According to HSE06 on r2SCAN geometries, 1/2[110](001) slip in GaAs (space group F-43m) (cut between adjacent atomic planes with a spacing of 1.42 Å) (remark: not checked against measurements) has a γ<sub>usf</sub> with in-plane atomic positions held fixed and relaxation along the plane normal of 2308 mJ/m².

According to B3LYP-D4/C-PCM, aqueous-phase Si–O bond scission in the SiO<sub>2</sub> cluster model Si(OH)<sub>3</sub>-OSi(OH)<sub>3</sub> by HF in the presence of HCl (3 additional explicit water molecules, 1 M preassociated etchant, associative pathway) (remark: this method missed its lab check) has a Gibbs free energy increase at 25 °C between the two points that define the ωB97M-V barrier of 45.1 kJ mol⁻¹.

At the optB88-vdW//rev-vdW-DF2 level, the reaction cyclo[CH(O)CH2CH2CHCHCH]* → chd* + O* on Ru(10-15) (chd: 1,3-cyclohexadiene) (remark: not checked against measurements) shows a reaction energy for separately adsorbed reactants and products of -1.29 eV.

According to harmonic transition-state theory on r2SCAN+rVV10//rev-vdW-DF2, the reaction Pt(acac)* + H* → Pt* + Hacac* on Pt(111) (Hacac: acetylacetone (enol), acac: acetylacetonate) (remark: the same calculation in rev-vdW-DF2 missed its lab check on barriers; the saddle is only one stage's, and another may be higher; DFT didn't follow the whole path) has a log10 of the forward rate constant in s⁻¹ at 200 °C, per site at unit coverages of 5.0, a log10 of the forward rate constant in s⁻¹ at 300 °C, per site at unit coverages of 6.1, a log10 of the forward rate constant in s⁻¹ at 400 °C, per site at unit coverages of 6.8 and a log10(k<sub>rev</sub>/s⁻¹) at 300 °C, per site at unit coverages of 10.2.

At the hybrid DFT (HSE06) level, Cl on C's site in 4H-SiC (space group P63mc) (4H polytype, charge +2, spin 1/2, on the hexagonal site of C, about Cs symmetry) shows a total spin population on the C atoms of 0.27 electrons, a total spin population on the Cl atoms of 0.02 electrons and a total spin population on the Si atoms of 0.71 electrons.

According to PBEsol on r2SCAN+rVV10 geometries, the Al_Hf defect at the head-to-tail 90° (011) domain wall in Pca21 HfO<sub>2</sub> (twinning operation (a,c,b) with b and c exchanged, wall area per defect 74 Å², defect charge state -1, at (x, y, z) = (0, 0, 0) in the nonpolar parent cell, oxygen not exiting its cation tetrahedron during wall migration) (remark: not checked against measurements) has a domain-wall motion barrier without the defect, for the same wall area of 0.079 eV.

At the PBE0-D3(BJ)//ωB97X-D3(BJ) level, the gas-phase ligand exchange NiCp2 + Al(CH3)3 → Ni(CH3)Cp + Al(CH3)2Cp (remark: not checked against measurements; one step's saddle wasn't found in DFT) shows a relative enthalpy of the triplet transition state for step 1 of 2 at 298 K (separated reactants = 0) of 25.2 kJ mol⁻¹.

According to ωB97M-V/SMD//B3LYP-D4 with 12 explicit outer waters, aqueous [MnF3(H2O)3]⁻ (octahedral, sextet) has a Σq_IAO(outer H2O) of -0.22 e.